DFT results

| Formula | System | Theory | Remark | Result |
|---|---|---|---|---|
| amorphous SiO2 with 4.1 OH per nm² | reaction O-H* + SiMe3(OMe) → O-SiMe3* + MeOH (SiMe3(OMe) = methoxytrimethylsilane), 1.45 nm² cell, gas at 10 Pa | transition-state theory on HSE06-D3(BJ)//r2SCAN+rVV10 | not checked against measurements; one patch of a glass that a learned potential made; the slab has a lower form | E<sub>A</sub> (Arrhenius) for volatile product desorption at 250 °C 0.32 eV; log10 k<sub>des</sub> (k<sub>des</sub> in s⁻¹) for the gaseous product at 250 °C 12.7 |
| a-Al<sub>2</sub>O<sub>3</sub> (7.2 OH/nm²) | reaction O-H* + AlMe2(OiPr) → O-AlMe2* + iPrOH (AlMe2(OiPr) = isopropoxodimethylaluminium) at a full inhibitor layer of (dimethylamino)trimethylsilane (bound by SiMe3(NMe2) + H* → SiC3H9* + C2H7N; 2.7 per nm²), A = 1.11 nm², P = 10 Pa | transition-state theory on r2SCAN+rVV10 | not checked against measurements; one patch of a glass that a learned potential made; the slab has a lower form; with estimated vibrations | E<sub>A</sub> (Arrhenius) for volatile product desorption at 250 °C 0.91 eV; log10(ν<sub>des</sub> / s⁻¹) of the gaseous product at 250 °C 18.1; log10 k<sub>des</sub> (k<sub>des</sub> in s⁻¹) for the gaseous product at 250 °C 9.3 |
| amorphous Si<sub>3</sub>N<sub>4</sub> film surface with NH<sub>2</sub> and NH site densities of 4.3 and 4.3 nm⁻², respectively | reaction N-H* + SiH3(NSi2H6) → N-SiH2(NSi2H6)* + H2, A = 1.16 nm², P = 10 Pa | transition-state theory on HSE06-D3(BJ)//r2SCAN+rVV10 | not checked against measurements; its edge-sharing tetrahedra may be unusually reactive; one patch of a glass that a learned potential made; the slab has a lower form; with estimated vibrations | E<sub>A</sub> (Arrhenius) for volatile product desorption at 250 °C 0.02 eV; log10 k<sub>des</sub> (k<sub>des</sub> in s⁻¹) for the gaseous product at 250 °C 12.5 |
| a-TiO<sub>2</sub> (4.1 OH/nm²) | reaction O-H* + Hf(NMe2)4 → O-Hf(NMe2)3* + HNMe2 (Hf(NMe2)4 = tetrakis(dimethylamido)hafnium) at a full inhibitor layer of butanethiol (bound by BuSH + OH* → C4H9S* + H2O; 2.7 per nm²), less one molecule per cell,, A = 1.46 nm², P = 10 Pa | transition-state theory on optB88-vdW//r2SCAN+rVV10 | not checked against measurements; one patch of a glass that a learned potential made; with estimated vibrations | E<sub>A</sub> (Arrhenius) for volatile product desorption at 250 °C 0.75 eV; log10 k<sub>des</sub> (k<sub>des</sub> in s⁻¹) for the gaseous product at 250 °C 10.7 |
| a-HfO<sub>2</sub> (6.7 OH/nm²) | reaction OH* + EtSH → SEt* + H2O (EtSH = ethanethiol), A = 1.19 nm², P = 10 Pa | transition-state theory on HSE06-D3(BJ)//r2SCAN+rVV10 | not checked against measurements; one patch of a glass that a learned potential made | E<sub>A</sub> (Arrhenius) for volatile product desorption at 250 °C 0.74 eV; log10 k<sub>des</sub> (k<sub>des</sub> in s⁻¹) for the gaseous product at 250 °C 9.2 |
| a-Ta<sub>2</sub>O<sub>5</sub> (4.7 OH/nm²) | reaction O-H* + Ru(EtCp)2 → O-Ru(EtCp)* + EtCpH (Ru(EtCp)2 = bis(ethylcyclopentadienyl)ruthenium) at a full inhibitor layer of acetylacetone (enol) (bound by Hacac + OH* → C5H7O2* + H2O; 3.1 per nm²), less one molecule per cell,, A = 1.27 nm², P = 10 Pa | transition-state theory on rev-vdW-DF2//r2SCAN+rVV10 | not checked against measurements; one patch of a glass that a learned potential made; the slab has a lower form; with estimated vibrations | E<sub>A</sub> (Arrhenius) for volatile product desorption at 250 °C 1.18 eV; log10 k<sub>des</sub> (k<sub>des</sub> in s⁻¹) for the gaseous product at 250 °C 8.3 |